Calculated properties

SrO3 [Aea2], interstitial H; the study of a defect (r2SCAN, against HSE06's band edges); defect formation enthalpy at mid-gap E$_F$ under the growth conditions most favourable to the defect -0.88 eV
Ba2Ag6As5 [I4/mmm], (116) surface; DFT (r2SCAN); electron work function 3.89 eV
Sr14Cu13As14 [P-6], no spin; DFT (r2SCAN); atomic volume 22.8 Å3/atom
Pd$_5$Fe$_2$ [C2/c], (201) face; DFT (r2SCAN); electron work function 4.78 eV